Q: What does r2SCAN+D3(BJ) give for a neutral Cu monovacancy (VCu) in CuI2O6 in P21/m, no. 11 (36-atom cell, μi = μi(pure element))?
A: The ΔEf is 3.76 eV.

Task: estimate the r2SCAN result for SrCa2Te3 in P-3m1, no. 164.
Answer: enthalpy of formation -1.96 eV per atom

Task: estimate the HSE06 result for the Zn6S5Se (100) surface in C2, no. 5 (t_film = 17.2 Å).
Answer: calculated band-gap energy 3.21 eV

Q: What does mTASK give for the Li2Ba2ZrS5 (010) surface in C2/m, no. 12 (t_film = 4.0 Å)?
A: The electron affinity χ is 1.53 eV.

Task: estimate the HSE06 result for Cu2HgSiS2Te2 in P1.
Answer: calculated band-gap energy 1.10 eV

Q: What does HISS give for AuPO4 in C2/c?
A: The calculated widest gap in the density of states around EF is 4.574 eV and the calculated gap between the highest occupied and lowest unoccupied levels is 4.574 eV.

Task: estimate the r2SCAN+rVV10 result for As substituting for Hg in cinnabar (HgS) in P3221 (16.7% As).
Answer: calculated gap between the highest occupied and lowest unoccupied levels 0.000 eV

Task: estimate the HSE06 result for Pd2Au3Sn2 in C2/m.
Answer: calculated band-gap energy 0.00 eV

Q: What does optB86b-vdW give for a neutral Ir monovacancy (VIr) in IrGe4 in C2/c, no. 15 (supercell of 30 atoms) (remark: doubtful: the cells may differ in a second way, such as a distortion that only some of them made, so their differences needn't come from the stated change)?
A: The DOS within ~0.4 eV of EF is 0.312 states/eV per atom.

Task: estimate the PBEsol result for Ir substituting for Co (IrCo) in Ca2CoCuN2 in Pmmm, no. 47 (1 in every 4 substituted).
Answer: DOS within ~0.4 eV of EF 0.431 states/eV per atom, M_tot per cell 0.023 Bohr magnetons and largest local spin magnetic moment μ_spin 0.961 Bohr magnetons

Task: estimate the r2SCAN+D3(BJ)-ATM result for a 2D sheet of ZrBrCl in P21/m, no. 11 (thickness 1 layer).
Answer: enthalpy of formation -1.78 eV per atom

Q: What does PET-MAD-S 1.6 (machine-learned potential) give for Sn substituting for Al (SnAl) (next to 2 P and 2 Sb) in Al3PAsSb in C2221, no. 20 (1 in every 12 substituted)?
A: The substitution energy is 1.02 eV.